an isolated pair of neutral He and Ca atoms, lowest electronic state found, relative to the separate atoms
functional: scalar-relativistic CCSD(T)
remark: not checked against measurements
pair potential V(r) at r = 2 Å: 0.808 eV
pair potential V(r) at r = 2.2 Å: 0.571 eV
pair potential V(r) at r = 2.4 Å: 0.422 eV
pair potential V(r) at r = 2.6 Å: 0.312 eV
pair potential V(r) at r = 2.8 Å: 0.227 eV
pair potential V(r) at r = 3 Å: 0.162 eV

wurtzite GaN with 4.17% of the anions replaced by P, variable-cell relaxation to zero stress, Ga₄₈P₂N₄₆ supercell
functional: r2SCAN+rVV10
remark: not checked against measurements
k_t²: 1.5 %

NbAs (space group I41md), free-standing 0.59 nm thick (001) film, 4 atomic layers, unlike faces with the top one Nb-terminated
functional: PBEsol on rescaled r2SCAN geometries
remark: not checked against measurements
per-atom excess energy E_exc vs. bulk (0 K): 0.817 eV atom⁻¹
excess energy per unit nominal surface area at 0 K: 2.21 J/m^2

tetragonal (P42/nmc) ZrO2 with Al on 6.25% of the cation sites, Gd on 6.25% of the cation sites and compensating vacancies on 3.12% of the O sites, stress-free, one quasi-random Zr28Al2Gd2O62 cell
functional: DFT-r2SCAN
remark: the same calculation in r2SCAN+rVV10 missed its lab check; a more distorted form of the stress-free polar phase is lower
relative energy with respect to the ferroelectric Pca2_1 phase: -53.9 meV per formula unit

low-density a-InGaZnO₄ (ρ = 5.24 g/cm³), Ga atom (neighbours O at 1.83, 1.84 and 1.86 Å; nearest metal Ga at 3.06 Å; 1.82 Å from the defect) with the most spin in its sphere at an O vacancy (charge +1; the missing O was bonded to 2 In and 1 Ga; nearest metals Ga at 1.8 Å, In at 2.3 Å, In at 2.4 Å, Ga at 3.2 Å and In at 3.4 Å)
functional: LAK on r2SCAN geometries
remark: not checked against measurements; a learned potential made the glass; the isotropic part lacks core polarization; this form is never the stable one in HSE06
isotropic hyperfine parameter for ⁶⁹Ga: 2145 MHz
smallest-magnitude principal value of the ⁶⁹Ga hyperfine tensor: 2073 MHz
⁶⁹Ga hyperfine principal value (intermediate in magnitude): 2076 MHz
⁶⁹Ga hyperfine coupling Azz (largest-magnitude principal value): 2285 MHz

Cu(111) with 1/4 ML of substitutional Sn in the topmost layer
functional: DFT-PBEsol
remark: the added element's arrangement is assumed
work function: 4.5 eV

amorphous SiO2 with 4.1 OH per nm², reaction [C2H3O2]* + Ru(tmm)(CO)3 → [C2H3O2]Ru(tmm)(CO)2* + CO (Ru(tmm)(CO)3 = tricarbonyl(trimethylenemethane)ruthenium) at a full inhibitor layer of acetic acid (bound by AcOH + OH* → C2H3O2* + H2O; 3.4 per nm²), 1.45 nm² cell
functional: r2SCAN+rVV10
remark: not checked against measurements; one patch of a glass that a learned potential made; the slab has a lower form
ΔE_rxn (separated reactants → adsorbed products): 0.76 eV
reaction energy from the separated reactants to the separated products: 0.91 eV

GaN (gallium(III) nitride), La on the Ga site (La_Ga), defect charge q = 0, n_def = 1 × 10^20 cm^-3, T = 300 K, RTA solution
functional: r2SCAN + T-matrix and Boltzmann transport
remark: this method missed its lab check
cut-off frequency below which phonon modes account for 50% of the lattice heat conduction: 3.7 THz
cutoff phonon mean free path for 50% accumulation of κ_lat: 140 nm

OH-terminated amorphous HfO₂ (6.7 OH nm⁻²), reaction SiMe(NMe2)3 → SiMe(NMe2)2* + NMe2* (SiMe(NMe2)3 = tris(dimethylamino)(methyl)silane), 1.19 nm² supercell
functional: r2SCAN+rVV10
remark: one patch of a glass that a learned potential made
dTS(Si–O) of the bond formed in the reaction: 1.77 Å
dTS(N–Hf) of the bond formed in the reaction: 2.33 Å
dTS(Si–N) of the bond cleaved in the reaction: 2.37 Å
lower limit of the transition-state imaginary frequency: 89 1/cm

clean Ru(0001) surface, reaction H2 → H* + H*, 1.01 nm² supercell
functional: r2SCAN+rVV10
remark: this method missed its lab check on barriers
apparent activation energy relative to the separated reactants: -0.66 eV

Y(NH₂) + NH₂ dissociation channel of the isolated Y(NH₂)₂ molecule
functional: r2SCAN-D4//ωB97X-D3(BJ)
remark: not checked against measurements
ΔE_diss(0 K): 3.91 eV

gaseous H, name: hydrogen atom
functional: ωB97M-V//ωB97X-D3(BJ)
remark: not checked against measurements
AIE: 13.45 eV

H transfer to the surface, BHOC(CF₃)(CHC(CF₃)(O))* → BOC(CF₃)(CHC(CF₃)(O))* + H*, on Rh(211)
functional: optB88-vdW//rev-vdW-DF2
remark: not checked against measurements
surface reaction energy ΔE, each adsorbate in its own cell: -0.80 eV

CH₂C* + O* -> CHC* + OH* on Ir (211)
functional: optB88-vdW//rev-vdW-DF2
remark: not checked against measurements
surface reaction energy ΔE, each adsorbate in its own cell: -0.22 eV

gas-phase dissociative ionization e⁻ + SiMeF2 → SiF2 + CH3⁺ + 2 e⁻
functional: CCSD(T)//ωB97X-D3(BJ)
remark: not checked against measurements
Eth (thermochemical, 0 K): 11.56 eV

Ti₂N (dititanium nitride) (space group No. 136), neutral Ti vacancy (V_Ti), Ti chemical potential set to that of the pure element
functional: RPBE on rescaled r2SCAN geometries
remark: not checked against measurements
defect formation enthalpy ΔHf: 3.4 eV

reaction Al(C2H5)3(g) + Co(CO)3(NO)(g) → CoAl(s) + 3 C2H4(g) + 3 CO(g) + 3/2 H2(g) + NO(g)
functional: ωB97M(2) with measured sublimation enthalpies and rev-vdW-DF2's formation energy of the solid
remark: the same calculation in ωB97M-V missed its lab check
reaction enthalpy at 298 K: 5.58 eV

Co(0001), with a full layer of H in fcc hollows, reaction HfCl4 → HfCl3* + Cl*, 0.84 nm² cell, gas at 10 Pa
functional: transition-state theory on optB88-vdW//r2SCAN+rVV10
remark: r2SCAN+rVV10 missed its lab check on sticking probabilities; a higher saddle may lie on the way; another reaction may be faster
Arrhenius activation energy for reaction from the adsorbed state (250 °C): 0.99 eV
log10 k_fwd (k_fwd in s⁻¹, adsorbed reactant) at 250 °C: 1.9
log10(k_rev/s⁻¹) at 250 °C: 11.9
lg(rf / s⁻¹) per site, reverse reaction excluded, T = 250 °C: -5.8

SiGe (space group No. 216), primary knock-on silicon atom, 4-fold coordinated by Ge, 144 atoms in the cell, 0 K, knock-on direction ≈3° from [110] and 38° from an outward bond vector, Si atom 3.9 Å ahead and 0.2 Å off that line
functional: r2SCAN molecular dynamics
greatest distance of the primary recoil atom from its original site for an initial kinetic energy of 6.91 eV: 2.22 Å
greatest distance of the primary recoil atom from its original site for an initial kinetic energy of 8.29 eV: 2.52 Å
greatest distance of the primary recoil atom from its original site for an initial kinetic energy of 9.95 eV: 2.84 Å
greatest distance of the primary recoil atom from its original site for an initial kinetic energy of 11.9 eV: 3.27 Å
greatest distance of the primary recoil atom from its original site for an initial kinetic energy of 14.3 eV: 5.09 Å
greatest distance of the primary recoil atom from its original site for an initial kinetic energy of 17.2 eV: 5.41 Å

ZrO₂ (zirconium dioxide) (space group No. 29), Ar interstitial defect (Arᵢ)
functional: r2SCAN with HSE06 band edges
remark: the carriers may be the host's own; a lower state may be missing; a charge may not be stable
maximum stable charge state: 4 e

zinc-blende-type AlN alloyed with Cr at a cation fraction of 33.3%, fully relaxed, single Al₃₂Cr₁₆N₄₈ SQS
functional: r2SCAN+rVV10
remark: not checked against measurements; an electronic state is unsure
unit-cell parameter a: 4.404 Å

interstitial C at the coincidence interface of tetragonal MoSi2(110) with Ru(0001), 1.24 nm² of interface per solute atom, supercell with 7:19 surface cells, rotation angle 4.2°, in-plane strains in Ru of 1.6% and 1.3%
functional: DFT-r2SCAN
remark: not checked against measurements; an idealized interface, with no sites tried inside the Ru
interstitial segregation energy from bulk MoSi₂ at the lowest-energy segregation site (negative if exothermic): -3.63 eV

an SnS-type monolayer of GeS, at +2% strain along the armchair axis with the other axis held, relaxed from a polar start
functional: DFT-PBEsol
remark: not checked against measurements
in-plane lattice constant along armchair: 4.112 Å
lattice constant along the zigzag (ZZ) axis: 3.736 Å
thickness t between the top and bottom planes of atoms: 2.44 Å
in-plane polar displacement of the cations along the armchair (AC) direction: 0.397 Å
in-plane dipole moment per unit area (2D polarization): 391 pC/m
effective charge from the dipole moment per metal atom divided by its polar displacement: 4.7 e

glassy phosphosilicate network of composition Si₃₂P₄O₇₄ with 0.125 P atoms per Si, reaction P-O + H2 → P-H + H-O of one molecule with one P-O bond, in the final state of the reaction at P in 4-fold O coordination, cleaving a typical 1.59 Å bond to O that linked 2 P at an angle of 133°
functional: r2SCAN+rVV10
remark: the glass is a bond-switching model
QTAIM charge of the attacked P center: 3.50 e
AIM charge on the departing oxygen atom: -1.45 e
net atomic charge of the molecule's attacking H from Bader analysis: -0.48 e
QTAIM charge of the transferred H atom: 0.68 e